DFT results

SnSSe (space group I212121) was studied in DFT-HSE06, where its formation enthalpy equals -0.4 eV atom⁻¹.
the titanium ruthenium carbide Ti2Ru2C3 (space group C2/m, No. 12) was studied in optB86b-vdW (remark: doubtful: it includes the strain energy of another functional's geometry), where its formation enthalpy equals -0.4 eV atom⁻¹.
Within DFT-r2SCAN, Na4Zr2Se3S3 (space group Cm) is found to have a formation enthalpy of -1.6 eV atom⁻¹.
Within SevenNet-0 (machine-learned potential), the scandium tantalum niobium oxide Sc6TaNbO2 (space group Fm-3m, No. 225) is found to have a formation enthalpy of -1.2 eV atom⁻¹.
discandium carbide (Sc2C) (space group R-3m, No. 166) was studied in DFT (LDA), where its formation enthalpy equals -0.5 eV atom⁻¹.
Cd5ZnS4Se2 (space group Pmm2) was studied in DFT-r2SCAN, where its formation enthalpy equals -0.8 eV atom⁻¹.
Within PBEsol+D3, SnZn3Se2STe (space group Cm) (remark: doubtful: it includes the strain energy of another functional's geometry) is found to have a formation enthalpy of -0.4 eV atom⁻¹.
Within DFT (LDA), the titanium iridium arsenide TiIrAs (space group P-62m, No. 189) (remark: doubtful: it includes the strain energy of another functional's geometry) is found to have a formation enthalpy of -0.7 eV atom⁻¹.
Within LAK, intermetallic SrNbOsGa (space group F-43m, No. 216) is found to have a formation enthalpy of 0.2 eV atom⁻¹.
Cs3PS3 (space group R3m, No. 160) was studied in DFT-HSE06, where its formation enthalpy equals -1.0 eV atom⁻¹.
Al3Cl4O4V (space group Fmm2, No. 42) was studied in rVV10, where its formation enthalpy equals -2.4 eV atom⁻¹.
Within DFT-r2SCAN, the rubidium gold iodide RbAuI2 (space group P63/mmc, No. 194) is found to have a formation enthalpy of -1.0 eV atom⁻¹.
the indium zinc tin nitride In2ZnSnN4 (space group Pm, No. 6) was studied in RPA@r2SCAN, where its formation enthalpy equals 0.0 eV atom⁻¹.
RbNaAg2Se2 (space group P-3m1) was studied in DFT-r2SCAN, where its formation enthalpy equals -0.8 eV atom⁻¹.
Mg2S4SeZn3 (space group Imm2, No. 44) was studied in DFT-PBEsol, where its formation enthalpy equals -1.0 eV atom⁻¹.
Within DFT-r2SCAN, Al4AsBi3 (space group Pmm2, No. 25) is found to have a formation enthalpy of -0.1 eV atom⁻¹.
Within HSE06+D3(BJ), AsSb3Se2Te4 (space group R3m, No. 160) (remark: doubtful: it includes the strain energy of another functional's geometry) is found to have a formation enthalpy of -0.1 eV atom⁻¹.
Within BEEF-vdW, intermetallic BaAu2Sn2 (space group P21/m, No. 11) is found to have a formation enthalpy of -0.6 eV atom⁻¹.
Within PET-MAD-S 1.6 (machine-learned potential), BaRh3B2 (space group P6/mmm) is found to have a formation enthalpy of -0.5 eV atom⁻¹.
Within OFR2, the copper zirconium phosphide Cu2ZrP2 (space group P-3m1, No. 164) is found to have a formation enthalpy of -0.7 eV atom⁻¹.
Within DFT-HSE06, intermetallic Ni2Al3 (space group I4/mmm, No. 139) is found to have a formation enthalpy of -0.6 eV atom⁻¹. When Ni2Al3 (δ, P-3m1) is measured, the formation enthalpy is -282.6 kJ/mol.
OS5Ti4 (space group C2, No. 5) was studied in DFT-HSE06, where its formation enthalpy equals -1.7 eV atom⁻¹.
Within SevenNet-l3i5+D3(BJ) (machine-learned potential), Ag2O4PTl (space group I-42m, No. 121) is found to have a formation enthalpy of -1.2 eV atom⁻¹.
Within DFT-r2SCAN, intermetallic VMn2Al (space group Fm-3m, No. 225) (remark: doubtful) is found to have a formation enthalpy of -0.4 eV atom⁻¹.
La3CuN3 (space group P4/mmm) was studied in DFT-HSE06 (remark: doubtful: it includes the strain energy of another functional's geometry), where its formation enthalpy equals -1.1 eV atom⁻¹.
intermetallic Al2ScSn (space group P4/mmm, No. 123) was studied in DFT-PBEsol, where its formation enthalpy equals -0.4 eV atom⁻¹.
Within DFT-r2SCAN, Au3Ag3Sn2 (space group P-6m2) is found to have a formation enthalpy of 0.0 eV atom⁻¹.
intermetallic Nb6WAl (space group Cmmm, No. 65) was studied in DFT-HSE06, where its formation enthalpy equals -0.1 eV atom⁻¹.
Within PET-OMAD-S (machine-learned potential), AsTe3Y4 (space group Cmmm, No. 65) is found to have a formation enthalpy of -1.5 eV atom⁻¹.
the mercury lead chloride HgPb2Cl4 (space group C2/m, No. 12) was studied in PET-OMAD-S (machine-learned potential), where its formation enthalpy equals -0.9 eV atom⁻¹.
Within SCAN, the francium magnesium iodide FrMgI3 (space group P63/mmc, No. 194) is found to have a formation enthalpy of -1.6 eV atom⁻¹.
the potassium strontium cadmium chloride K2SrCdCl6 (space group Fm-3m, No. 225) was studied in DFT-PBEsol, where its formation enthalpy equals -1.9 eV atom⁻¹.